Within PET-OMAD-S (machine-learned potential), ZrTi₃O₈ (I4̄2m) (remark: doubtful: the cell and its end members may not have kept one structure) is found to have an enthalpy of mixing ΔH_mix from the P42/nmc end members ZrO₂ and TiO₂ of -4.053 meV atom⁻¹.